ωB97M-V//ωB97X-D3(BJ) run on the gas-phase dissociative electron attachment e⁻ + ClF4 → ClF3⁻ + F (remark: not checked against measurements) finished: thermochemical threshold energy at 0 K = -2.95 eV